Mg3In2Ge3N8 (P-4), Al substituting for Ge (site 2 of 2), 1 in 6 by HSE06 (remark: doubtful: the run may have ended in a false, metastable or unconverged electronic or spin state) → theoretical largest spacing between adjacent energy levels near the Fermi level 2.249 eV, theoretical energy gap between occupied and unoccupied states 0.000 eV, maximum spin magnetic moment on a single atom 0.208 μB
Ga13Pb2Al10N25 (P1, #1), short dopant–dopant distance by PBEsol → theoretical largest spacing between adjacent energy levels near the Fermi level 1.460 eV, theoretical energy gap between occupied and unoccupied states 0.365 eV
BaCrS2 (P4/nmm, #129), Cs incorporated on the Ba sublattice (CsBa), sublattice concentration 1/8 by HISS → theoretical largest spacing between adjacent energy levels near the Fermi level 1.608 eV, theoretical energy gap between occupied and unoccupied states 1.608 eV, total magnetic moment per cell 1 μB, maximum spin magnetic moment on a single atom 3.565 μB
AlB2P2As (C2, #5), Sb incorporated on the P sublattice (SbP) (next to 2 Al and 2 B), sublattice concentration 1/12 by r²SCAN → theoretical largest spacing between adjacent energy levels near the Fermi level 0.839 eV, theoretical energy gap between occupied and unoccupied states 0.839 eV